Calculations on CsCu2F3 (Immm, #71) with HSE06 yield a formation energy per atom of -1.6 eV atom⁻¹.

With PBEsol, we obtain for Hf3ZrV2N6 (P-6m2) a formation energy per atom of -1.5 eV atom⁻¹.

With PET-OMAD-S (machine-learned potential), we obtain for Ba2La2STe3 (Cm, #8) a formation energy per atom of -1.7 eV atom⁻¹.

With PET-MAD-S 1.6 (machine-learned potential), we obtain for AgF3Na2 (Immm, #71) a formation energy per atom of -2.3 eV atom⁻¹.

Calculations on BaPt4Mg (F-43m) with PET-OMat-S (machine-learned potential) yield a formation energy per atom of -0.6 eV atom⁻¹.

With r2SCAN+D3(BJ), we obtain for TiNb3S8 (C2/m) a formation energy per atom of -1.3 eV atom⁻¹.

Calculations on BiSbTe3 (C2/m, #12) with r2SCAN+D3(BJ) yield a formation energy per atom of -0.2 eV atom⁻¹.

Calculations on Al2Cu4HfSr (P-6m2, #187) with HSE06 yield a formation energy per atom of -0.2 eV atom⁻¹.

Calculations on AsGaSiTe (P3m1, #156) with SevenNet-l3i5+D3(BJ) (machine-learned potential) yield a formation energy per atom of -0.1 eV atom⁻¹.

Calculations on AgAl6Ca (P4/mmm, #123) with r2SCAN+SOC yield a formation energy per atom of -0.2 eV atom⁻¹.

With LDA, we obtain for Cs2F4Nb (I4/mmm, #139) a formation energy per atom of -2.5 eV atom⁻¹.

With PBEsol, we obtain for Al4Cu3Ni (P4/mmm, #123) a formation energy per atom of -0.3 eV atom⁻¹.

Calculations on BBrCd2ClO3Rb (R3, #146) with r2SCAN+D3(BJ) yield a formation energy per atom of -1.8 eV atom⁻¹.

With r2SCAN, we obtain for Pb3ZnS2Se2 (R3m) a formation energy per atom of -0.6 eV atom⁻¹.

With OFR2, we obtain for In2Al2N3As (Cm) (remark: doubtful: it includes the strain energy of another functional's geometry) a formation energy per atom of -0.5 eV atom⁻¹.

With MACE-MPA-0+D3(BJ) (machine-learned potential), we obtain for LiNaO (F-43m, #216) a formation energy per atom of -1.6 eV atom⁻¹.

Calculations on SiY5 (C2/m, #12) with PBEsol yield a formation energy per atom of -0.1 eV atom⁻¹.

With PET-OMat-S (machine-learned potential), we obtain for Sc3GaAlN5 (I4mm) a formation energy per atom of -1.3 eV atom⁻¹.

With MS-PBEl, we obtain for Lu2InSe (R-3m) a formation energy per atom of -1.0 eV atom⁻¹.

With PET-MAD-S 1.6 (machine-learned potential), we obtain for Cu3In (I4/mmm, #139) a formation energy per atom of 0.0 eV atom⁻¹.

With r2SCAN, we obtain for ordered Zn0.6Hg0.4Te (R3m, #160) a formation energy per atom of -0.4 eV atom⁻¹.

Calculations on MoRuSi (I4mm, #107) with PET-OMat-S (machine-learned potential) yield a formation energy per atom of -0.4 eV atom⁻¹.

Calculations on WTi4 (C2/m) with PET-OMAD-S (machine-learned potential) yield a formation energy per atom of 0.0 eV atom⁻¹.

Calculations on Mn2RhGe (P4/mmm) with PET-OMat-S (machine-learned potential) yield a formation energy per atom of -0.2 eV atom⁻¹.